Simulation summary

Crystal  Functional  Interfacial energy σ [J/m^2]
BeTe(110) contacted by Er  DFT (r2SCAN)  -2.36